Formula  Symmetry  Case  Method  Site-averaged O 1s BE (initial-state approximation) [eV]  Span of 1s core-level energies over all oxygen sites without final-state effects [eV]
wadsleyite (Mg2SiO4)  Imma  element: O  r2SCAN, initial state alone  526.29  2.43
monoclinic gadolinium molybdate  -  element: O  r2SCAN, initial state alone  526.61  0.45